Simulation summary

ordered AgCl0.5Br0.5 (space group Fmm2, #42)
functional: PBEsol
calculated energy band gap: 1.20 eV

Zr3Al2Zn3N8 (space group Cm, #8), point defect S(N) (site 5 of 6), sublattice concentration 1/16
functional: r2SCAN+rVV10
substitution energy: -0.56 eV

AuBa2P (space group R-3m, #166), neutral point defect H(i), simulation box of 28 atoms
functional: PBEsol
calculated largest eigenvalue gap in the neighborhood of the Fermi level: 0.585 eV
calculated HOMO-LUMO gap: 0.000 eV

LuY3Ca2O8 (space group Cm, #8)
functional: r2SCAN
remark: doubtful
hole effective mass (harmonic mean over directions): 1.479 m_e

L12 Ir3Ti (space group Pm-3m, #221), vanadium substitutional on titanium, sublattice concentration 1/8
functional: PBEsol
substitution energy: 0.84 eV

ordered Hg0.2Zn0.8Te (space group Imm2, #44)
functional: PBEsol
electron effective mass m*: 0.06 m_e

HfBaSe3 (110) surface (space group Cmcm, #63), film thickness 10.0 Å
functional: PBEsol
EA: 3.88 eV

InCsBr3 (space group R-3, #148), point defect Al(In) (site 1 of 2), sublattice concentration 1/6
functional: r2SCAN
substitution energy: -0.73 eV

NiHf4Si (space group I422, #97), point defect Au(Ni), sublattice concentration 1/4
functional: BEEF-vdW
remark: doubtful: it includes the strain energy of another functional's geometry
substitution energy: 0.42 eV

strontium tin oxide (space group Imma, #74), point defect Rb(Sr), sublattice concentration 1/6
functional: LDA
substitution energy: 5.05 eV

Pd2Y7Se2 (space group Imm2, #44)
functional: HSE06
density of states within about 0.4 eV of the Fermi energy: 0.655 states/eV per atom

ReUB3 (space group P6_3/mmc, #194), point defect La(U), sublattice concentration 1/6
functional: LDA+SOC
density of states within about 0.4 eV of the Fermi energy: 0.543 states/eV per atom